## (111) CdF2 surface, reaction Cd* + 2 F* + 2 C2H6(g) → Cd vacancy + Cd(C2H5)2(g) + 2 HF(g) at a top Cd atom (originally bonded to 7 F), 1.50 nm^2 surface supercell
RPBE//r2SCAN+rVV10 results
remark: r2SCAN+rVV10 missed its lab check on which materials etch
overall ΔE per removed atom: 4.11 eV

## hydroxylated anatase TiO2(001) with 4.7 terminal OH/nm², reaction O-H* + GaMe3 → O-GaMe2* + CH4 (first ligand exchange), periodic surface cell, 1.28 nm²
transition-state theory on HSE06-D3(BJ)//r2SCAN+rVV10 results
remark: r2SCAN+rVV10 missed its lab check on barriers
base-10 logarithm of the per-site rate (s⁻¹, per free site) of barrier crossing from the gas at 1 Torr and 200 °C: 4.0
base-10 logarithm of the per-site rate (s⁻¹, per free site) of barrier crossing from the gas at 1 Torr and 300 °C: 3.2
base-10 logarithm of the per-site rate (s⁻¹, per free site) of barrier crossing from the gas at 1 Torr and 400 °C: 2.6
log₁₀ of the first-order rate constant for reaction from the adsorbed state, in s⁻¹, at 100 °C: 5.9
log₁₀ of the first-order rate constant for reaction from the adsorbed state, in s⁻¹, at 200 °C: 7.3
log₁₀ of the first-order rate constant for reaction from the adsorbed state, in s⁻¹, at 300 °C: 8.2

## the gas-phase silylation ReCl5 + Si2H6 → Re(SiH3)Cl4 + SiH3Cl
transition-state theory with Eckart tunneling on ωB97M-V//ωB97X-D3(BJ) (ωB97X-V for some structures) results
remark: not checked against measurements; a lower saddle may exist; part of the path wasn't followed, so the barrier may be higher; strong spin-orbit coupling is left out
decadic logarithm of the fraction of reactive collisions in the infinite-pressure limit at 100 °C: -17.7
decadic logarithm of the fraction of reactive collisions in the infinite-pressure limit at 200 °C: -15.2
decadic logarithm of the fraction of reactive collisions in the infinite-pressure limit at 300 °C: -13.5
decadic logarithm of the fraction of reactive collisions in the infinite-pressure limit at 400 °C: -12.3

## single Hf adatom at a triangular-microfacet step edge (B step) on the (111) face of Ag
PBEsol results
remark: the same calculation in r2SCAN+rVV10 missed its lab check on barriers; the adatom is metastable, as it's lower once it enters or rearranges the surface
migration barrier on the upper terrace, by hopping: 0.025 eV
diffusion barrier for hopping along the lower step edge: 0.350 eV
E_hop for descent over the step (from the upper edge): 0.941 eV
ΔE_ES for the hopping mechanism, E_TS(descent) − E_TS(terrace): 0.916 eV
interlayer diffusion barrier by the exchange (push-out) mechanism, from the upper step edge: 0.046 eV
ES barrier for descent by exchange, E_saddle(step) − E_saddle(terrace): 0.021 eV

## rearranged form of bare C54-TiSi2(001), after adsorbing 7.7 F per nm², reaction 1/2 F2(g) → F(surface), 1.57 nm² cell
r2SCAN+rVV10 results
remark: not checked against measurements; a rebuilt layer, which a real surface needn't reach
mean energy of reaction for building up this coverage from zero: -4.46 eV
average ΔE of reaction over the coverage range from 5.1 per nm² to the present coverage: -4.19 eV

## bilayer of WSSe (Se-W-S from the bottom) over WSSe (S-W-Se from the bottom) at the stacking midway between AbA BcB and AbA CaC, under +4% biaxial strain, stacking listed bottom to top, anions in uppercase
LDA results
remark: not checked against measurements
energy relative to AbA BcB stacking: 19.83 meV per unit cell
distance from the top atomic plane of the lower layer to the bottom atomic plane of the upper layer: 3.200 Å

## N2H4 on Br/Mo(321) at an Br precoverage of 6.3 atoms/nm², cell cross-section 1.11 nm^2
r2SCAN+rVV10//rev-vdW-DF2 results
remark: the same calculation in rev-vdW-DF2 missed its lab check on clean surfaces
adsorption energy ΔE_ads (exothermic negative): -1.69 eV
weakening of adsorption relative to the clean surface (positive if weaker): 0.36 eV

## ZnSe (F-43m) with I replacing 1.56% of the Se atoms (3.4×10²⁰ cm⁻³), periodic dopants in charge state q = 0, undoped lattice parameters from r2SCAN, w/o SOC
r²SCAN results
remark: not checked against measurements
Fermi level relative to the conduction band minimum: 0.871 eV

## α-cristobalite SiO2(101) slab with 4.9 single Si–OH groups per square nanometer of surface, reaction Si-O-H* + GaMe3 → Si-O-GaMe2* + CH4 (next cycle's ligand exchange; following O-H* + SiCl4 → O-SiCl3* + HCl and then O-SiCl3* + H2O → O-SiCl2(OH)* + HCl and then O-SiCl2(OH)* + H2O → O-SiCl(OH)2* + HCl and then O-SiCl(OH)2* + H2O → O-Si(OH)3* + HCl; the grafted Si is bonded to one O of the surface), slab area 1.63 nm² per cell
r2SCAN+rVV10 results
remark: not checked against measurements
ΔE_ads of the pre-reaction complex (negative when bound): -0.85 eV
reaction energy from separated reactants to separated products: -1.46 eV
energy of the separated products relative to the separated reactants for the best site identified: -1.78 eV
ΔE_rxn from separated reactants to products still adsorbed on the surface: -1.62 eV
desorption energy of the gaseous byproduct: 0.15 eV

## scission of the Zn-O bond of Zn(OH)(H2O)2-OIn(OH)2(H2O) by oxalic acid in aqueous medium, with Zn(OH)(H2O)2-OIn(OH)2(H2O) a cluster model of an oxide of In, Ga, Zn or Sn such as IGZO or ITO, 3 extra explicit H2O, [etchant] = 1 M, incoming ligand coordinates to the metal first
LC-ωPBE-D3(BJ)/SMD//B3LYP-D4 results
remark: this method missed its lab check; the change with temperature is unreliable; the metal has fewer neighbors than in many solids, so may react far more easily than its film; the metal may hold too few waters; ωB97M-V's barriers on metals are below measured ones; forms with a further bridge, which can be much lower, were left out
log10 of the pseudo-first-order Eyring rate constant per bond in s⁻¹ at 80 °C and 1 mol/L etchant: 8.2

## the reaction Ni(iPr-amd)2* → Ni(CH3CH(CH3)NC(CH3)NC(CH3)CH3)(iPr-amd)* + H* on Al/Ni-terminated NiAl(110) precovered with 8.5 H per nm², 1.64 nm² cell, iPr-amd: N,N'-diisopropylacetamidinate
RPBE//rev-vdW-DF2 results
remark: the barrier may be far too high, as the path may not begin at the reactant's lowest pose; the surface itself rearranges; the reactant is unbound in this method, so this means little
E_a from the adsorbed reactant: 0.47 eV

## Cd-doped InAlP2 (P-4m2, 3.12% of Al sites substituted, 3.4×10²⁰ cm⁻³), ordered alloy phase, periodic dopants in the neutral charge state, undoped r2SCAN lattice vectors, spin-orbit effects omitted
r²SCAN results
remark: not checked against measurements
E_C at 0.21 of ΓZ minus E_CBM (undoped host): 0.133 eV
variation with doping of E_c − E_CBM for the valley at 0.21 of the way from Γ to Z: -0.009 eV
energy of the R conduction valley above the CBM, undoped host: 0.264 eV
doped-minus-undoped energy of the conduction valley at R relative to the conduction band edge: -0.014 eV

## α-Al2O3 (R-3c), C on O's site next to Si on Al's site, charge +1, C1 symmetry, local vibrational mode: the only one, shared by the defect's C and Si
PBEsol at r2SCAN's lattice results
remark: its lab check passed, but had no case like this
vibrational frequency in the harmonic approximation: 935 cm^-1

## 5L MoSe2 (AbA BcB AbA CaC AbA), sites labeled bottom to top, uppercase for anions and lowercase for cations
HSE06 on r2SCAN+rVV10 geometries results
remark: not checked against measurements
CBM energy at 0.56 of the distance from Γ to K, referenced to the top-surface vacuum level: -3.915 eV
layer-projected weight of the conduction band minimum (CBM) on layer 1 from the bottom: 5 %
layer-projected weight of the conduction band minimum (CBM) on layer 2 from the bottom: 14 %
layer-projected weight of the conduction band minimum (CBM) on layer 3 from the bottom: 31 %
layer-projected weight of the conduction band minimum (CBM) on layer 4 from the bottom: 38 %
layer-projected weight of the conduction band minimum (CBM) on layer 5 from the bottom: 13 %

## gaseous SnF2(OH), name: difluoro(hydroxo)tin
G0W0@ωB97X-D3(BJ)//ωB97X-D3(BJ) results
remark: not checked against measurements
ionization energy of occupied level 1, counted from the highest, degenerate levels grouped: 10.6 eV
ionization energy of occupied level 2, counted from the highest, degenerate levels grouped: 12.6 eV
ionization energy of occupied level 3, counted from the highest, degenerate levels grouped: 12.8 eV
ionization energy of occupied level 4, counted from the highest, degenerate levels grouped: 13.2 eV
ionization energy of occupied level 5, counted from the highest, degenerate levels grouped: 13.9 eV
ionization energy of occupied level 6, counted from the highest, degenerate levels grouped: 14.5 eV

## TiN(001)/a-SiO2/TiN(001) stack with 1.7 extra O atoms per nm², Si atom (bonded to 2 O at 1.63 to 1.71 Å, 1 N at 1.76 Å and 1 Si at 2.56 Å; 1.4 Å from the defect's centre; 2.0 Å into the amorphous SiO2 from the electrode's outer plane) at an O vacancy (2.0 Å into the amorphous SiO2 from the electrode's outer plane) in a stack
r²SCAN results
remark: one small model of the interface
silicon net charge from Bader partitioning of the ground-state density: 2.34 e
electron gain on the core-hole atom in bands within about 1 eV of the Fermi level: 0.06

## Sc(acac)3 adsorbed on Al/Sc-terminated Al3Sc(111) precovered with 2.5 CH3CH(CH2)CH3 per nm², 2.03 nm² cell, acac: acetylacetonate
rev-vdW-DF2 results
net adsorbate charge (Bader partitioning of the electron density): -3.24 e
Δφ on adsorption: -0.72 eV
top harmonic vibrational frequency of the adsorbed species: 3116 cm^-1

## lattice diffusion of Cl in Ru
r²SCAN results
remark: this method missed its lab check
migration energy of the Cl–vacancy pair on Ru sites: 2.97 eV
migration barrier of the Cl interstitial or interstitialcy: 0.89 eV

## gaseous Mg(NH2), name: amidomagnesium
binary-encounter-Bethe (BEB) theory on G0W0 levels//ωB97X-D3(BJ) results
remark: not checked against measurements
electron-impact TICS at 8 eV: 0.193 Å²
electron-impact TICS at 10 eV: 0.991 Å²
electron-impact TICS at 12 eV: 1.77 Å²
electron-impact TICS at 15 eV: 2.88 Å²
electron-impact TICS at 20 eV: 4.36 Å²
electron-impact TICS at 30 eV: 5.90 Å²

## reaction SiCl* → Cl* + Si* on Si-terminated tetragonal WSi2(112) precovered with 12.1 O per nm², cell cross-section 1.24 nm^2
harmonic transition-state theory on r2SCAN+rVV10//rev-vdW-DF2 results
remark: the same calculation in rev-vdW-DF2 missed its lab check on clean surfaces' barriers; the surface itself rearranges; the layer rearranges into a higher form than its reference, and a lower one may exist; an adsorbed state may be short-lived; the barrier may be far too high, as the path may not begin at the reactant's lowest pose; the saddle has no imaginary mode on a rigid slab; may include a further rebuilding of the surface
log10 k_f(200 °C) in s⁻¹: 4.5
log10 k_f(300 °C) in s⁻¹: 5.9
log10 k_f(400 °C) in s⁻¹: 6.9

## a-In-Ga-Sn-O (In:Ga:Sn = 4:1:1) containing an H_i defect, realization no. 4 of the 155-atom cell, electron chemical potential at the CBM, atomic reference ½H2
r²SCAN results
remark: a learned potential made the glass; not checked against measurements; includes a lasting rearrangement of the glass
defect formation energy at the lowest-energy site (q = -1, OH beside two trapped electrons): 0.80 eV

## Si vacancy with added H near the interface of Si3N4 on Si(001), located in Si, interface 1 at a distance of 3.8 Å
HISS results
remark: one site in one model; includes a wider rearrangement of the stack; the passivant doesn't stay bonded at the defect; its rebonding leaves an atom further out short of a bond; not checked against measurements
E_bind of H (isolated-atom reference, positive = stable against loss of the atom), same charge +2 with and without the atom: 2.90 eV
hydrogen binding energy referenced to the free atom for a Fermi level at the silicon valence band edge (positive when bound): 2.90 eV

## hexagonal zirconium diboride (P6/mmm), point defect Cr(i)
optB86b-vdW on r2SCAN geometries results
remark: not checked against measurements; may not be converged with the cell's size; it pushes an atom of B off its site
solution energy of Cr relative to bulk Cr: 9.26 eV

## gaseous GeCl2(NMe2)2, name: dichlorobis(dimethylamino)germane
binary-encounter-Bethe (BEB) theory on G0W0 levels//ωB97X-D3(BJ) results
remark: this method missed its lab check
peak value of the total electron ionisation cross-section Q_ion: 26.8 Å²

## fluorinated (-111) surface of monoclinic ZrO2 with 18.0 F atoms per nm², reaction Zr(Me2amd)* + F* + H(Me2amd)(g) → Zr(Me2amd)2* + HF(g) (Me2amd = N,N'-dimethylacetamidinate) at a top Zr atom (originally bonded to 6 F; already out on the surface, 6.4 Å from its lattice site), with surface reconstruction, 1.33 nm² surface cell
RPBE//r2SCAN+rVV10 results
remark: not checked against measurements; includes a rearrangement of the surface; the last uptake includes an O atom's return to its site; the surface has many rebuilt forms, and lower ones may exist; the surface is metastable, as it has a lower form
energy of reaction for ligand uptake: 0.44 eV

## the aqueous cleavage of the Ge-O bond of Ge(GeH3)3-OH (a cluster model of germanium) by HF2⁻, 3 further explicit waters, etchant at 1 mol/L, an alternative to the lowest path found, associative path
LC-ωPBE-D3(BJ)/SMD//B3LYP-D4 results
remark: this method missed its lab check; rough, as a constrained structure stands in for a saddle
ΔG‡(25 °C, largest rise from reactants or any earlier minimum): 52.5 kJ mol⁻¹

## Si0.5Ge0.5(100) decorated with OH on each dimer's Si atom and H on its Ge atom, zigzag along the row, band of the O-H stretch of OH bonded to Si (3 modes per cell) at the reacting site before the step O-H* + SiMe3(NMe2) → O-SiMe3* + HNMe2, supercell cross-section 1.2 nm²
PBEsol results
remark: one random arrangement of the alloy
average length of the stretching bonds: 0.973 Å

## isolated Ni adatom on strained Rh(111) (in-plane ε_xx = ε_yy = −3%)
r2SCAN+rVV10 results
remark: not checked against measurements; functionals disagree on its spin; the slab's magnetism may be an artefact
ΔE_hop, easy direction: 0.183 eV

## 4H-silicon carbide, v(C)-S(C) associate, 4H structure, net charge +2, on one carbon site having 4 silicon atoms 1.89 Å away and another having 4 between 1.88 and 1.90 Å away
r²SCAN results
Bader effective charge of an individual Si atom at a distance of 1.4 Å from the defect center: 1.57 e
2-atom average QTAIM charge for the lower-valued of 2 kinds of Si site 2.4 Å from the defect centre: 2.05 e
net Bader charge of one silicon atom located 2.4 Å from the center of the defect, for the higher-valued of 2 kinds of site there: 2.73 e
q_Bader(C) averaged over 2 atoms 2.7 Å from the defect center: -2.70 e
q_Bader(C) averaged over 2 atoms 2.8 Å from the defect center: -2.73 e
Bader effective charge of an individual Si atom at a distance of 3.2 Å from the defect center: 2.21 e

## c-indium oxide, point defect Au(In), In site type: 6 × O at mean 2.19 Å, spin polarization 1 μB at q = +1 and 0 μB at q = 0, metastable minimum used for q = +1
DD-r2SCAN results
remark: one charge is never the lowest (negative U); such values missed their lab check
luminescence band width at 0 K for capture of an electron by the defect with charge +1: 0.51 eV

## Co-for-Rh substitution at the coincidence-site-lattice interface of RhAl(110) with O-terminated α-quartz SiO2(0001), area per solute 1.25 nm², supercell with 10:6 surface cells, rotation angle 0°, in-plane strains in SiO2 of 0.9% and -1.1%
PBEsol results
remark: the same calculation in r2SCAN missed its lab check; an idealized interface, with no sites tried inside the SiO2; the partner has distorted; the conductor would break within itself first; the fracture surfaces are metastable; the bare oxygen-rich face may have a lower form
ΔW_sep per solute atom (Rice-Wang), solute on the RhAl fracture surface, negative for embrittlement: 0.45 eV

## bare Ir(111), Cl atom (bonded to W; Cl-W 2.35 Å) of intact adsorbed WCl6, coverage 0.98 per nm²
r2SCAN ΔSCF on r2SCAN+rVV10 geometries results
remark: its lab check passed, but had no case like this; at best metastable, as a reacted form is lower; a charge-transfer final state, so the main line may lie higher
Cl 2p3/2 BE (vs. E_F, one-point calibration to experiment): 197.36 eV